Calculated properties

Crystal, Symmetry, Method, Result
Ba2Br6NaTl, #146, PBEsol, elastic stiffness coefficient c33 16.65 GPa; elastic stiffness coefficient c44 5.46 GPa; polycrystalline Poisson's ratio ν (Hill average) 0.385; polycrystalline longitudinal sound velocity 2.277 km/s; transverse elastic wave velocity in the polycrystal 0.984 km/s; θD from the mean sound velocity 98.05 K
Pt3Si2Zr, #191, PBEsol, elastic stiffness coefficient c33 390.8 GPa; elastic stiffness coefficient c44 43.83 GPa; polycrystalline Poisson's ratio ν (Hill average) 0.377; polycrystalline longitudinal sound velocity 4.749 km/s; transverse elastic wave velocity in the polycrystal 2.111 km/s; θD from the mean sound velocity 281.8 K
Ca3N3P, #123, PBEsol, elastic stiffness coefficient c33 183.7 GPa; elastic stiffness coefficient c44 64.70 GPa; polycrystalline Poisson's ratio ν (Hill average) 0.214; polycrystalline longitudinal sound velocity 7.221 km/s; transverse elastic wave velocity in the polycrystal 4.355 km/s; θD from the mean sound velocity 582.7 K
CoAuSn4, P4/mmm, PBEsol, elastic stiffness coefficient c33 127.4 GPa; elastic stiffness coefficient c44 18.84 GPa; direction-averaged Drude plasma frequency 5.013 eV; basal-plane Drude plasma energy ħω_p 4.952 eV; intraband plasma energy for polarisation parallel to the c axis 5.132 eV; (ρλ)_avg over directions 14.45 10⁻¹⁶ Ω m²